## wurtzite gallium nitride, cadmium at the gallium position paired with manganese at the gallium position, charge -1, spin 2, about Cs symmetry, nucleus: Mn with 4 N at 1.87 to 2.01 Å, part of the defect and with the most spin
DD-PBE0 on HSE06 geometries results
remark: not checked against measurements
e²Qq/h (⁵⁵Mn): -31.1 MHz